First-principles data

* ordered NbMo₂.₅W₂.₅ in P2/c, No. 13, biaxially strained by +1% in the (001) plane: HSE06 average volume per atom 16.1 Å³ per atom